Computed values

formula & symmetry & system & functional & remark & density of electronic states g(E) within roughly 0.4 eV on either side of the Fermi level [states/eV per atom] \\
\hline
ZrSbSe & C2/m, monoclinic & Pb_Sb center, 1 in 10 & r2SCAN & - & 0.213 \\
AlCu6Mg & P-6m2, hexagonal & Hg_Al center, 1 in 6 & PBEsol & - & 0.300 \\
Fe2NbZrP2 & Pmn21, orthorhombic & - & SCAN & - & 0.577 \\
Zr2AgSe4 & I41/amd & W substituting for Zr, 1 in 8 & GFN1-xTB (tight binding) & doubtful: the average over energy may be far from the value at the Fermi level itself, and can even change the other way & 1.235 \\
In5N2As3 & Cm & S substituting for N, 1 in 6 & MS-PBEl & - & 0.121 \\
Ge3Si8C & Cm & neutral Ge vacancy (next to 1 C), 36-atom cell & r2SCAN & - & 0.153 \\
Bi3Se4 & R-3m, rhombohedral & Mg_Bi center (site 1 of 2), 1 in 12 & r2SCAN+D3(BJ)-ATM & - & 0.361 \\
InCu2Pd & P4/mmm, tetragonal & Pt_Cu center, 1 in 16 & GAM & - & 0.361 \\